Within optB88-vdW//rev-vdW-DF2, MoO2Br2* → MoO2Br* + Br* on Mo(110) precovered with 23.2 B/nm² (1.12 nm² cell) (remark: the same calculation in rev-vdW-DF2 missed its lab check on clean surfaces' barriers) is found to have a forward activation barrier from the adsorbed reactant of 0.30 eV and a transition-state energy relative to the gas-phase reactant of -0.35 eV.
Within ωB97M-V/SMD//B3LYP-D4 with 12 explicit outer waters, [Co(C6H4NO2)(H2O)4]+ in aqueous media (octahedral, quartet, ligand bound by 1 carboxyl O and 1 ring N; ligand, in any protonation state: picolinate) is found to have a total outer-water charge (IAO) of 0.30 e.
Within harmonic transition-state theory on r²SCAN+rVV10//rev-vdW-DF2, AlHCl* → AlH* + Cl* on the Al-terminated RuAl(100) surface (remark: the same calculation in rev-vdW-DF2 missed its lab check on barriers) is found to have a base-10 logarithm of the forward reaction rate constant in s⁻¹ at 200 °C of 6.5, a base-10 logarithm of the forward reaction rate constant in s⁻¹ at 300 °C of 7.6, a base-10 logarithm of the forward reaction rate constant in s⁻¹ at 400 °C of 8.3 and a log10 of the reverse reaction rate per site in s⁻¹ at unit coverages and 300 °C of 9.4.
the surface reaction NH3_ads → NH2_ads + H_ads on Rh(111) with 7.9 × 10¹⁴ cm⁻² of preadsorbed NH (1.01 nm² cell) was studied in harmonic transition-state theory on RPBE//rev-vdW-DF2 (remark: the layer rearranges into a higher form than its reference, and a lower one may exist), where its base-10 logarithm of the forward reaction rate constant in s⁻¹ at 200 °C equals -5.9, its base-10 logarithm of the forward reaction rate constant in s⁻¹ at 300 °C equals -3.0, its base-10 logarithm of the forward reaction rate constant in s⁻¹ at 400 °C equals -0.9, its log10 of the reverse reaction rate per site in s⁻¹ at unit coverages and 300 °C equals 12.2 and its log10 of the reactive uptake coefficient at 300 °C, excluding site blocking by the layer equals -17.2.
The reaction Si-O + HF → Si-F + H-O of one molecule with one Si-O bond in amorphous Hf2Si2O5N2 (at one 1.62 Å bond picked for a low transition state, with the attacked Si bonded to 3 O and 1 N, and the leaving O to 2 Si at an angle of 132° to the bond, in the product) was studied in r²SCAN+rVV10 (remark: a learned potential made the glass; other bonds change too; the molecule splits at another bond first; the attacked bond doesn't fully break), where its net charge on the attacked Si by Bader partitioning equals 3.22 e, its net Bader charge on the departing O equals -1.53 e, its Bader charge of the molecule-derived F equals -0.86 e and its transferred-H Bader charge equals 0.67 e.
Within r²SCAN+rVV10, the reaction Si-C + H2O → Si-OH + H-C of one molecule with one Si-C bond in organosilicate glass (SiCOH) with CH2 as a quarter of its bridges (modelled as Si32C16O48H32) (at one 1.86 Å bond picked as typical, with the attacked Si bonded to 2 O and 2 C, and the leaving C to 2 H and 2 Si at angles of 108°, 110° and 118° to the bond) (remark: this method missed its lab check on reaction energies; the glass is a bond-switching model) is found to have an overall reaction energy from the free gas molecule and guest-free glass to the product (negative if downhill) of -0.36 eV.
One impact of a neutral 35 eV Ar atom on rearranged form of amorphous SiO2 with F (incident along the normal, on a line that passes 0.56 Å from F 1.4 Å below the top and 0.92 Å from Si 2.3 Å below the top, slab at 0 K, at the moment of the greatest force on the projectile) was studied in RPBE on r²SCAN geometries (remark: not checked against measurements; one trajectory, not a mean; a learned potential made the glass), where its relative potential energy (reference: substrate at rest, projectile far from the surface) equals 11.92 eV.
The reaction N-H* + SiMe3(NMe2) → N-SiMe3* + HNMe2 (first ligand exchange) on Si(100)-(2×1) with one NH2 and one H per dimer, all NH2 on the same side of the dimer row (1.18 nm² cell) was studied in RPBE//r²SCAN+rVV10 (remark: r2SCAN+rVV10 missed its lab check on barriers), where its E_a (relative to the adsorbed state) equals 1.58 eV, its E_TS relative to separated reactants equals 1.76 eV, its reverse activation energy from the adsorbed products equals 1.44 eV and its energetic span of the reaction path, desorption included (largest rise from any state to a later one) equals 1.76 eV.
Within r²SCAN on HSE06 geometries, the point defect V_Ga in IGZO [P2/m] (Ga and Zn ordered in rows, charge -2, spin 1/2, about Cs symmetry, nucleus: O with 3 In at 2.09 to 2.10 Å, 3.22 Å from the atom with the most spin) (remark: this charge is never the stable one; a lower, rearranged state exists; the state is in doubt; in a test radical the isotropic part was over 25% off the all-electron value) is found to have an isotropic ¹⁷O hyperfine constant A_iso of -8.84 MHz and an axial component of the ¹⁷O hyperfine tensor, (A∥ − A_iso)/2 of -7.32 MHz.
Fe on Al's site in α-Al2O3 [R-3c] (charge +1, spin 1, about C1 symmetry) was studied in DD-PBE0 on HSE06 geometries, where its net unpaired spin on all aluminum atoms combined equals 0.01 electrons, its net unpaired spin on all iron atoms combined equals 2.08 electrons and its net unpaired spin on all oxygen atoms combined equals -0.09 electrons.
The point defect Re_Ge in zinc-blende GeSi (ordered model, charge -1, no free-carrier scattering, 1e20 defects/cm³) was studied in r²SCAN + T-matrix and Boltzmann transport (remark: this method missed its lab check on dopants that give free carriers; the real, disordered material conducts heat much less well), where its κ_L (300 K, boundary MFP 20 nm) equals 7.95 W/(m·K), its κ_L (300 K, boundary MFP 100 nm) equals 16.4 W/(m·K) and its κ_L (300 K, boundary MFP 1000 nm) equals 28.7 W/(m·K).
ZrO2 in the monoclinic P21/c phase with cation-site fractions of 6.25% Gd and 3.12% Ti and a compensating O-site vacancy fraction of 1.56% (stress-free, one quasi-random Zr29Gd2TiO63 cell) was studied in DFT-LDA (remark: not checked against measurements), where its minimum pseudocubic lattice parameter equals 5.115 Å, its middle pseudocubic lattice parameter equals 5.185 Å and its longest pseudocubic lattice constant equals 5.249 Å.
Within r²SCAN + T-matrix and Boltzmann transport, Ta on Zn's site in wurtzite ZnO [P63mc] (charge +3, no free-carrier scattering, averaged over directions) (remark: this method missed its lab check on dopants that give free carriers; the defect's scattering is probably a little low) is found to have a critical defect concentration for a 10% drop in κ_L at 300 K of 3.8e+18 per cm³ and a critical defect concentration for a 50% drop in κ_L at 300 K of 5.8e+19 per cm³.
an isolated neutral Te–Xe atom pair (lowest electronic state found, relative to the separate atoms) was studied in scalar-relativistic Hartree-Fock (remark: not checked against measurements), where its E_int at R = 3.75 Å equals 0.135 eV.
Within LAK on r²SCAN geometries, GaAs:C (F-43m, [C] = 1.4×10²¹ cm⁻³, 6.25% of the As sublattice) (periodic array of neutral dopants, at the undoped r2SCAN lattice, no spin-orbit coupling) (remark: not checked against measurements) is found to have a cell volume times rms matrix element of the dopant potential between valence states separated by 0.78 Å⁻¹ and lying 0.29 eV from the band edge of 44 eV Å³.
An O atom (bonded to 3 Ga; 2.60 Å from the defect) at an O vacancy holding one H (charge +1; as H on metal; the missing O was bonded to 3 Ga; nearest metals Ga at 1.8 Å, Ga at 2.2 Å, Ga at 2.3 Å, Ga at 2.8 Å and Ga at 3.4 Å) in a-InGaO (In:Ga = 1:5) was studied in HSE06 on r²SCAN geometries (remark: such values missed their lab check; a learned potential made the glass), where its ¹⁷O QCC (C_Q) equals 3.95 MHz.